Crystal; Case; Method; Remark; In Bader charge [e]; Total net charge on the ligands (Bader) [e]; In atom outward displacement [angstrom]; Minimum bond length of the In atom to the surface [angstrom]; Remaining back-bond count of the In atom to the surface
clean bixbyite In₂O₃(111); top In atom (originally bonded to 5 O) carrying 3 acac (the surface has 3 H on its O atoms), 1.78 nm² slab cell; r2SCAN+rVV10; "a state may be metastable; crowded by its periodic images"; 2.02; -2.28; 1.02; 2.15; 3